[PBE] CrAu4(110) (I4/m, tetragonal), 9.2 Å thick film: D(E) averaged from about 0.2 eV below to about 0.2 eV above EF = 0.488 states/eV per atom, near-EF spin polarization = 37.76 %, largest atomic spin magnetic moment = 3.398 Bohr magnetons
[WC] CsCl-type RhIn(110) (Pm-3m, cubic), 11.3 Å thick film: D(E) averaged from about 0.2 eV below to about 0.2 eV above EF = 0.406 states/eV per atom
[LDA] CaF2-type cobalt disilicide(111), 12.3 Å thick film: D(E) averaged from about 0.2 eV below to about 0.2 eV above EF = 0.517 states/eV per atom
[r²SCAN+rVV10] TaMoSe4 (C2/m, monoclinic), sheet, number of layers: 2: D(E) averaged from about 0.2 eV below to about 0.2 eV above EF = 0.557 states/eV per atom
[r2SCAN] vulcanite CuTe (Pmmn), sheet, 1 layer: D(E) averaged from about 0.2 eV below to about 0.2 eV above EF = 0.332 states/eV per atom
[RPBE] Co, (111) film, about 8 Å thick, with Pd for the outermost Co: D(E) averaged from about 0.2 eV below to about 0.2 eV above EF = 0.853 states/eV per atom, near-EF spin polarization = -54.17 %, largest atomic spin magnetic moment = 1.746 Bohr magnetons
[PBE+D3(BJ)] ordered ZrS0.5SeTe0.5 (Pm, monoclinic) (remark: doubtful): D(E) averaged from about 0.2 eV below to about 0.2 eV above EF = 0.143 states/eV per atom
[RPBE] elemental rhodium, (311) film, ~11 Å thick, outermost Rh replaced by Ru: D(E) averaged from about 0.2 eV below to about 0.2 eV above EF = 1.556 states/eV per atom
[AM05] rutile MoO2 (P42/mnm): D(E) averaged from about 0.2 eV below to about 0.2 eV above EF = 0.531 states/eV per atom, near-EF spin polarization = 33.76 %, largest atomic spin magnetic moment = 1.069 Bohr magnetons
[PBEsol] FeTi2S2Se2 (C2/m, monoclinic): D(E) averaged from about 0.2 eV below to about 0.2 eV above EF = 0.557 states/eV per atom
[PBEsol] RuNiGeSi(001) (P21, monoclinic), 9.3 Å thick film: D(E) averaged from about 0.2 eV below to about 0.2 eV above EF = 0.600 states/eV per atom
[LDA] NbMo(010) (Cmmm, orthorhombic), 18.2 Å thick film: D(E) averaged from about 0.2 eV below to about 0.2 eV above EF = 0.763 states/eV per atom
[PBEsol] rock-salt hafnium(III) nitride(001) (Fm-3m, cubic), 11.2 Å thick film: D(E) averaged from about 0.2 eV below to about 0.2 eV above EF = 0.311 states/eV per atom
[r2SCAN] ordered NiSi0.5Ge0.5(010) (Pmc21, orthorhombic), 11.3 Å thick film: D(E) averaged from about 0.2 eV below to about 0.2 eV above EF = 0.459 states/eV per atom
[WC] nickel: D(E) averaged from about 0.2 eV below to about 0.2 eV above EF = 1.611 states/eV per atom, average Fermi velocity = 2.921 10⁵ m/s, near-EF spin polarization = -78.73 %, largest atomic spin magnetic moment = 0.661 Bohr magnetons; vs expt.: ordered moment = 0.6 μB (fcc, for Ni, 0 K, neutron diffraction)
[PBE+D3(BJ)] BiTaS4 (Cm, monoclinic), sheet, number of layers: 2 (remark: doubtful: the cells may differ in a second way, such as a distortion that only some of them made, so their differences needn't come from the stated change): D(E) averaged from about 0.2 eV below to about 0.2 eV above EF = 0.314 states/eV per atom